Calculated properties

1. AlInN₄Sc₂ (R3m, no. 160): HSE calculated electronic band gap 2.07 eV
2. MgAu2F8 (C2/m): HSE06+D3(BJ) calculated electronic band gap 3.92 eV
3. GaGeTi₄ (P4/mmm, no. 123): HISS+SOC calculated electronic band gap 0.00 eV
4. tetragonal perovskite strontium hafnate, +3% biaxial strain in the (001) plane, other dimensions held: rMS-RPBEl calculated electronic band gap 4.07 eV [experimental value: unstrained SrHfO3 (cubic perovskite, Pm-3m): band gap 6.1 eV]
5. ClSbSe (P2₁/m, no. 11), on the lattice of AsSeCl: TASK calculated electronic band gap 1.36 eV
6. Ca₂O₃Zn (Cc, no. 9): LMBJ calculated electronic band gap 4.99 eV
7. SSb₂Zn (R3m, no. 160): HSE06+D3(BJ) calculated electronic band gap 0.78 eV
8. SnO₂ (tin dioxide) (Pbca, no. 61), +0.5% biaxial strain in the (001) plane: HSE calculated electronic band gap 2.51 eV [experimental value: unstrained SnO2 (tetragonal, P42/mnm): band gap 3.54 eV (300 K)]
9. ScTiAl6 (Fm-3m): r²SCAN calculated electronic band gap 0.00 eV
10. BP (boron phosphide) (R-3m, no. 166): r²SCAN calculated electronic band gap 1.01 eV [experimental value: BP (F-43m): band gap 2.1 eV]
11. Ge₅Si (I-4m2, no. 119), +1.6% biaxial strain in the (001) plane, other dimensions held: r²SCAN calculated electronic band gap 0.49 eV
12. La₂PtSn₃ (Imm2, no. 44): HISS calculated electronic band gap 0.00 eV